Computed values

compound & space group & method & field gradient Vzz (Cs) [×10²¹ V/m²] & field gradient's asymmetry (Cs) & quadrupole coupling size (Cs) [MHz] & highest NQR line (Cs) [MHz] & field gradient Vzz (Zn) [×10²¹ V/m²] & field gradient's asymmetry (Zn) \\
\hline
Cs2ZnPb & Cmcm & r2SCAN & -2.85 & 0.04 & 0.236 & 0.051 & -11.7 & 0.41 \\